Task: estimate the DFT (r2SCAN) result for melilite-type Ba₂CuGe₂O₇.
Answer: largest spin moment on one atom 0.694 μB

Task: estimate the hybrid DFT (HSE06) result for Ti₆MnP₂ in P31m (remark: doubtful: the cell's symmetry or starting geometry may have kept it from a lower structure).
Answer: density of states within about 0.4 eV of the Fermi level 0.723 states/eV per atom

Task: estimate the hybrid DFT (HSE06) result for Pb2SnS3 in Imm2.
Answer: formation energy -0.50 eV/atom

Q: What does DFT (PBEsol) give for the (1 0 0) face of CaRh₂GaGe in P4/nmm (8.3 Å thin film)?
A: The work function is 4.03 eV.

Task: estimate the DFT (LDA) result for Cu₄Mg₂SiGeSe₃S₅ in Cm (remark: doubtful: it includes the strain energy of another functional's geometry).
Answer: formation energy -0.62 eV/atom

Task: estimate the SevenNet-l3i5 (machine-learned potential) result for the (100) surface of U3O8 in Cmmm (3.5 Å film).
Answer: surface energy 0.63 J/m2

Task: estimate the HSEsol result for the neutral palladium vacancy in La₂PdSi₃ in P6/mmm (supercell size: 24 atoms).
Answer: density of states within about 0.4 eV of the Fermi level 0.383 states/eV per atom

Q: What does HISS give for Mn substituting for Ti in TiCoSi in P-62m (11.1% Mn)?
A: The density of states within about 0.4 eV of the Fermi level is 0.255 states/eV per atom, the spin polarisation near the Fermi level is -2.97 %, the net spin moment of the cell is 14.16 μB and the largest spin moment on one atom is 4.148 μB.